Simulation summary

CsBr3 (caesium tribromide) [R-3m], (11-20) facet, thickness t = 16.0 Å
functional: GGA-PBEsol
surface energy γ: 0.1 J/m^2